First-principles data

MnPtCuAl, (110) film, about 11 Å thick, with Cd for the outermost Al by HISS -> E_vac − EF 4.50 eV